r2SCAN gives CW (space group P-6m2) (WC-type, equal tensile stress in all directions) (remark: past the first instability in r2SCAN) a shortest W-C distance (among the unstrained crystal's neighbours, at the highest stress) of 2.54 Å and a longest W-C distance (among the unstrained crystal's neighbours, at the highest stress) of 2.54 Å.